According to DFT-HSE06, Al substituting for Ni in Ni2Si3 (P63/mmc) (1 in 12) has an energy of substitution of 1.84 eV. At the r2SCAN+D3(BJ) level, Sc_Mo in TaWMo₂Se₈ (Imm2) (on 1 of 4 sublattice sites) shows an energy of substitution of -0.26 eV. At the DFT-PBEsol level, Pd substituting for Pt in Mg4IrPtAl2 (P-6m2) (1 in 4) shows an energy of substitution of 0.78 eV. At the optB86b-vdW level, Sn substituting for Zr in ZrTe5 (Cmcm) (1 in 6) (remark: doubtful: it includes the strain energy of another functional's geometry) shows an energy of substitution of 3.72 eV. According to SevenNet-l3i5 (machine-learned potential), Ta_W (site 2 of 2) in W₂Mo₇Pt₃ (Pm) (on 1 of 4 sublattice sites) (remark: doubtful: it relaxed to a cell whose proportions differ from the given one's by over 8%) has an energy of substitution of -0.85 eV. According to PET-OMat-S+D3(BJ) (machine-learned potential), Sn_In (site 1 of 4) in In₄Te₂SeS (R3m) (on 1 of 16 sublattice sites) has an energy of substitution of 0.43 eV. At the DFT-r2SCAN level, S_O (site 1 of 3) in silica (Ama2) (on 1 of 32 sublattice sites) shows an energy of substitution of 3.73 eV. At the r2SCAN+rVV10 level, Si_Sb in stibioclaudetite (SbAsO₃) (P2₁/c) (on 1 of 8 sublattice sites) (remark: doubtful: it includes the strain energy of another functional's geometry) shows an energy of substitution of -0.93 eV. At the DFT-PBEsol level, La_Ca in Ca₂Ni₄InSb₃ (C222) (on 1 of 6 sublattice sites) shows an energy of substitution of -0.88 eV. At the DFT-HSE06 level, Bi_Mg in MgMoN₂ (P6₃/mmc) (on 1 of 8 sublattice sites) (remark: doubtful: it includes the strain energy of another functional's geometry) shows an energy of substitution of 8.73 eV. According to DFT-HSE06, Te_As (site 2 of 2) in Ga₇P₃As₄ (R3) (on 1 of 8 sublattice sites) (remark: doubtful: it includes the strain energy of another functional's geometry) has an energy of substitution of 1.61 eV. At the PET-OMat-S+D3(BJ) (machine-learned potential) level, Sr_La in La₂SnI₂ (R3̄m) (on 1 of 14 sublattice sites) shows an energy of substitution of 0.29 eV. At the DFT-PBEsol level, Ag_Mg in BaSrMgIn (F4̄3m) (on 1 of 8 sublattice sites) (remark: doubtful) shows an energy of substitution of -0.13 eV. At the MACE-MPA-0 (machine-learned potential) level, Li_Be in K₂SrBe₂F₈ (R3̄m) (on 1 of 8 sublattice sites) shows an energy of substitution of 2.76 eV. At the r2SCAN+rVV10+SOC level, Y_Sc (next to 1 Fe, 6 Sc and 7 Zn) in Sc₆FeZn₅ (C2/m) (on 1 of 12 sublattice sites) shows an energy of substitution of 0.31 eV. At the r2SCAN+D3(BJ) level, Pb_Sn (site 1 of 2) in ZrSnS₃Se (P3m1) (on 1 of 6 sublattice sites) shows an energy of substitution of 1.31 eV.